According to optB88-vdW//PBE0-D3(BJ), the gas-phase reaction Zn(C2H5)(hfac) → Zn + CH3CH2OC(CF3)CHC(CF3)O (hfac: hexafluoroacetylacetonate) (remark: not checked against measurements) has a reaction enthalpy at 298 K of 158.5 kJ/mol.
At the PBE0-D3(BJ) on r²SCAN+rVV10 geometries level, one He atom in HfAl₂O₅ (amorphous) (most favorable site in one cell, center to nearest glass atom 2.37 Å before insertion, shortest contact after insertion 2.41 Å for He–O) (remark: not checked against measurements; a learned potential made the glass) shows a solution energy (from the free gas, negative if bound) of 0.26 eV.
According to HSE06 ΔSCF, a Si atom (bonded to 4 O at 1.61 to 1.63 Å; 5.4 Å into the amorphous SiO2 from the interface) in a stack of SiO₂ film on (112̄0)-oriented 4H-SiC (remark: atoms' shifts narrowly missed their lab check; one small model of the interface; the frozen core made Si's shifts 12% too large in test molecules; includes this model's interface dipole) has a core-level Si 2p binding-energy shift (relative to the mean line inside the 4H-SiC) of 2.59 eV.
According to r²SCAN+rVV10, initially bare Si0.5Ge0.5(100), with buckled dimers (p(2×2)), after adsorbing 4.9 HCl per nm² (cell area 1.23 nm²) (remark: a rebuilt layer, which a real surface needn't reach; one random arrangement of the alloy; this method missed its lab check on level shifts) has a highest occupied level of the slab's upper half (relative to vacuum) of -5.66 eV and a lowest unoccupied level of the slab's upper half (relative to vacuum) of -4.11 eV.
According to r²SCAN+rVV10, a C atom (in a molecule with no bond to the surface; bonded to 2 H, C and I) of intact adsorbed EtI on amorphous SiO₂ bearing 4.1 OH groups per square nanometer (surface coverage 0.69 nm⁻²) (remark: one small patch, and a learned potential made the glass; the surface is metastable, as it has a lower form) has a bond length C-H of 1.09 Å, a bond length C-C of 1.50 Å, a bond length C-I of 2.19 Å and a height above the adsorbate-free surface's top heavy atom of -1.3 Å.
According to HSE06 on r²SCAN geometries, a Zn atom (neighbours O at 1.90, 2.00 and 2.04 Å; H at 1.66 Å; nearest metal Ga at 2.80 Å; 1.66 Å from the defect) at an O vacancy holding one H (charge -1; as H on metal; the missing O was bonded to 1 In and 3 Zn; nearest metals In at 1.6 Å, In at 1.8 Å, Zn at 2.0 Å, Zn at 3.6 Å and In at 3.9 Å) in melt-quenched amorphous InGaZnO₄ (quench rate 270 K/ps) (remark: such values missed their lab check; a learned potential made the glass; metals trap two of the electrons, and in HSE06 such forms are almost never as stable as charge +1; includes a lasting rearrangement of the glass) has a quadrupole coupling C_Q of ⁶⁷Zn of -22.1 MHz and a field-gradient asymmetry η of 0.43.
At the rev-vdW-DF2//r²SCAN+rVV10 level, the AlCl₃/monoclinic ZrO₂(1̄11) adsorption system, bare surface (coverage 0.75 per nm², reacted: split into AlCl2 (on O and Zr) and Cl (on Zr), 1 Al-Cl bond opened) (remark: not checked against measurements; counts from the monomer, though the vapour can be largely dimers; other products may be lower) shows a reactive adsorption energy from the gas (negative if exothermic) of -3.08 eV.
At the scalar-relativistic r²SCAN level, the Ar + Hf system (two neutral atoms in free space) (lowest electronic state found, classical scattering, repulsive part of the potential, Hf projectile on a stationary Ar target, lab-frame energy) (remark: not checked against measurements) shows a nuclear stopping cross section (at 547 eV) of 704 eV Å², a nuclear stopping cross section (at 1640 eV) of 1270 eV Å², a nuclear stopping cross section (at 5468 eV) of 2250 eV Å² and a nuclear stopping cross section (at 16404 eV) of 3490 eV Å².
According to r²SCAN+rVV10//rev-vdW-DF2, an adlayer of atomic I on Si-terminated C49-TiSi2(021) (axes a < c < b) (1.36 nm² cell) (remark: not checked against measurements) has a mean formation energy per adsorbate (6.6 per nm², against I2(g)) of -1.54 eV and a mean formation energy per adsorbate (7.4 per nm², against I2(g)) of -1.45 eV.
According to r²SCAN+rVV10, monoclinic (P21/c) Hf0.5Zr0.5O2 with Ca on 6.25% of the cation sites and compensating vacancies on 3.12% of the O sites (clamped to the polar phase's (001) plane at -2% biaxial strain, in its own lowest orientation, one quasi-random Hf15Zr15Ca2O62 cell) (remark: not checked against measurements) has a mean static permittivity (at fixed strain) of 17.3, a static permittivity normal to the film (at fixed strain, with its long axis along the film's normal and its twofold axis in the film's plane) of 15.2, a mean optical permittivity of 4.64, a lowest principal static permittivity (at fixed strain) of 14.8, a middle principal static permittivity (at fixed strain) of 18.0 and a highest principal static permittivity (at fixed strain) of 18.9.
At the r²SCAN+rVV10 level, SiMe4 adsorbed on β-Si3N4(0001) with 6.0 OH and 6.0 NH per nm² (associative (non-dissociative) adsorption at 0.67 nm⁻²) (remark: not checked against measurements; the surface is metastable, as it has a lower form) shows an adsorption energy (negative if bound) of -0.38 eV.
At the transition-state theory on r²SCAN-D4//PBE0-D3(BJ) level, the gas-phase reaction Ge(iBu)4 → GeH(iBu)3 + Me2C=CH2 (remark: not checked against measurements) shows a log10 of the high-pressure rate constant in s⁻¹ (200 °C) of -23.0, a log10 of the high-pressure rate constant in s⁻¹ (300 °C) of -16.5 and a log10 of the high-pressure rate constant in s⁻¹ (400 °C) of -11.9.
At the CCSD(T)//ωB97X-D3(BJ) level, the splitting of a free SnFBr₂ molecule into neutral SnFBr and Br fragments (remark: not checked against measurements) shows a bond dissociation energy at 0 K of 1.21 eV.
According to LAK + Landauer transport, Sn at the Σ9 (114)[1-10] symmetric tilt grain boundary in bcc Mo (substituting for Mo, 4.75 solute atoms per nm²) (remark: the same calculation in r2SCAN missed its lab check on pure metals' clean boundaries; may not be converged) has a specific resistance added to the clean boundary's of 0.257 fΩ m², a specific resistance of 1.22 fΩ m², a mean electron reflection probability of 59.0 % and a Landauer conductance per area of 0.4853 ×10¹⁵ S/m².
At the DFT (LDA) level, gadolinium-doped wurtzite AlN (33.3% of cation sites) (film orientation (0001), -2% biaxial strain, single quasi-random Al₃₂Gd₁₆N₄₈ supercell, mono-domain) (remark: not checked against measurements) shows a piezoelectric constant e33 of 1.45 C/m², a piezoelectric constant e31 of -0.88 C/m², a piezoelectric constant e15 of -0.69 C/m² and a piezoelectric constant e31,f of a clamped film of -1.61 C/m².
According to transition-state theory on HSE06-D3(BJ)//r²SCAN+rVV10, the reaction O-H* + Ti(NMe2)4 → O-Ti(NMe2)3* + HNMe2 (Ti(NMe2)4 = tetrakis(dimethylamido)titanium) on amorphous Al2O3 with 7.2 OH per nm² (1.11 nm² cell, gas at 10 Pa) (remark: r2SCAN+rVV10 missed its lab check on sticking probabilities; one patch of a glass that a learned potential made; other bonds change too; the slab has a lower form) has a log10 of the net rate per site in s⁻¹, ignoring competing reactions (150 °C) of 4.2, a log10 of the net rate per site in s⁻¹, ignoring competing reactions (250 °C) of 3.9, a log10 of the net rate per site in s⁻¹, ignoring competing reactions (350 °C) of 2.4 and a log10 of the net rate per site in s⁻¹, ignoring competing reactions (450 °C) of 1.1.
According to rev-vdW-DF2, the reaction cyclo[CCHCHCHCHCH]* → cyclo[CCCHCHCHCH]* + H* on Ir(111) (remark: this method missed its lab check) has an activation barrier from the adsorbed reactant of 1.01 eV.
At the r²SCAN+rVV10 level, initially bare bixbyite Y2O3(111), after adsorbing 6.2 HF per nm² (1.94 nm² cell) (remark: a rebuilt layer, which a real surface needn't reach) shows a highest occupied level of the slab's upper half (relative to vacuum) of -5.42 eV and a lowest unoccupied level of the slab's upper half (relative to vacuum) of -1.06 eV.
According to ωB97X-D3(BJ), gaseous Hf(CH2SiMe3)Cl3⁻ (doublet, anion of: trichloro(trimethylsilylmethyl)hafnium) has a Hf-C distance (center to ligand) of 2.250 Å, a Hf-Cl distance (center to ligand) of 2.428 Å, a smallest C-Hf-Cl angle of 94 degrees, a largest C-Hf-Cl angle of 131 degrees, a smallest Cl-Hf-Cl angle of 98 degrees and a largest Cl-Hf-Cl angle of 148 degrees.
According to r²SCAN-D4//ωB97X-D3(BJ), the gas-phase silylation Al(CH3CH(CH3)O)(CH3)2 + SiH4 → Al(SiH3)(CH3)2 + CH3CH(CH3)OH (remark: not checked against measurements) has a reaction enthalpy at 298 K of 144.2 kJ/mol.
According to PBE0-D3(BJ)//ωB97X-D3(BJ), the gas-phase dissociative electron attachment e⁻ + SbH2(OiPr) → SbH2 + OiPr⁻ (remark: not checked against measurements) has a thermochemical threshold energy at 0 K of 0.99 eV.
At the ωB97X-D3(BJ) level, the gas-phase insertion reaction of SiCl₂ with SiCl(CH₃)₃ giving CH₃Si(CH₃)₂SiCl₃ shows a Si-Cl distance (broken bond, in the product) of 3.61 Å, a Si-Cl Mayer bond order (broken bond, in the product) of 0.02, a Si-Si distance (new bond in the product) of 2.32 Å, a Si-Si Mayer bond order (new bond in the product) of 0.89, a Si-Cl distance (new bond in the product) of 2.05 Å and a Si-Cl Mayer bond order (new bond in the product) of 1.18.
At the HSE06 on r²SCAN geometries level, an O atom (bonded to 1 Ga and 3 Zn; 3.13 Å from the defect) at interstitial H (charge -1; as a hydroxyl; nearest metals Zn at 2.5 Å, Zn at 2.5 Å, Zn at 2.6 Å, Zn at 2.6 Å and Zn at 3.1 Å) in amorphous Ga-Zn-O with Ga:Zn = 1:5 (remark: such values missed their lab check; a learned potential made the glass; metals trap two of the electrons, and in HSE06 such forms are almost never as stable as charge +1; includes a lasting rearrangement of the glass) shows a quadrupole coupling C_Q of ¹⁷O of -2.70 MHz.
At the LAK on r²SCAN geometries level, an O atom (bonded to 2 In and 2 Zn at 1.93 to 2.14 Å) in a-InGaZnO (In:Ga:Zn = 3:1:2) (undefected host, quenched structure no. 5) (remark: such values missed their lab check; a learned potential made the glass) shows a quadrupole coupling C_Q of ¹⁷O of 2.03 MHz.
At the RPBE on rescaled r²SCAN geometries level, an additional F atom in a-Ta₂N (in one cell, at the highest saddle of the easiest endless path, with nearby atoms Ta 2.08, Ta 2.10, Ta 2.12, N 2.38, Ta 2.54 Å away, without zero-point energy) (remark: not checked against measurements; a most stable site has a host atom moved to another place, and a lower one may have been missed; for H in metallic glasses such barriers are mostly above the measured ones; a learned potential made the glass) shows an activation energy of diffusion of 2.71 eV.
At the ωB97M-V//ωB97X-D3(BJ) level, gaseous AlMe (name: methylaluminium) shows a vertical ionization energy of 7.77 eV and an adiabatic ionization energy of 7.74 eV.
At the r²SCAN+rVV10 level, one H2 molecule on free-standing graphene with a divacancy whose 4 rim atoms are replaced by N (dissociated and chemisorbed) (remark: one such state, which may not be the lowest) shows a net spin moment of 0.00 μB.
At the r²SCAN+rVV10//rev-vdW-DF2 level, the sublimation Mg2(dmamp)2(acac)2(s) → Mg2(dmamp)2(acac)2(g) (molecular solid, P1̄, 1 f.u. per primitive cell) (remark: the same calculation in rev-vdW-DF2 missed its lab check on differences between like compounds) shows a static sublimation energy (no vibrations) of 155.0 kJ/mol and a sublimation enthalpy at 298 K of 150.0 kJ/mol.
At the r²SCAN+rVV10 level, wurtzite Zn₀.₈₃₃Ca₀.₁₆₇O, 180° domain wall, (101̄0) wall plane (IDB* zigzag wall, one random alloy configuration, 216-site supercell) (remark: not checked against measurements; the path didn't fully converge) shows a mean barrier for the wall to move one step, held flat of 207 mJ/m².
According to optB88-vdW//r²SCAN+rVV10, the reaction [C6H17N2Si]* + Ti(NMe2)4 → NMe2* + [C6H17N2Si]Ti(NMe2)3* (Ti(NMe2)4 = tetrakis(dimethylamido)titanium) at a full inhibitor layer of bis(dimethylamino)dimethylsilane (bound by SiMe2(NMe2)2 → SiC6H17N2* + ½ H2; 1.9 per nm²) on bare (0001) face of ruthenium (supercell area of 1.57 nm²) (remark: not checked against measurements; from a constrained structure, not a true saddle) has a transition-state energy (relative to the separated reactants) of 2.37 eV and an activation barrier (from the adsorbed state) of 3.21 eV.
At the r²SCAN-D4//ωB97X-D3(BJ) level, dissociative ionization of gaseous HCHO into HCO + H⁺ + 2 e⁻ by electron impact (remark: not checked against measurements) shows a thermochemical threshold energy at 0 K of 17.17 eV.
At the harmonic transition-state theory on RPBE//rev-vdW-DF2 level, the reaction Al(CH3CH(CH2)CH3)(Cp)* → Al(CH3CH(CH2)CH3)* + (Cp)* on Al/Sc-terminated Al3Sc(111) shows a log10 of the forward rate constant in s⁻¹ (200 °C) of 10.8, a log10 of the forward rate constant in s⁻¹ (300 °C) of 11.1, a log10 of the forward rate constant in s⁻¹ (400 °C) of 11.3 and a log10 of the backward rate constant in s⁻¹ (300 °C, per site at unit coverages) of 3.1.